monoclinic La4N3F3 in #10
functional: DFT (PBE)
formation enthalpy: -2.33 eV atom⁻¹